Calculated properties

(100) tetragonal Cu3Ba2Se2O2 surface [I4/mmm], 8.0 Å thick layer; vdW-DF2 (remark: doubtful: it includes the strain energy of another functional's geometry); surface energy: 0.5 J/m2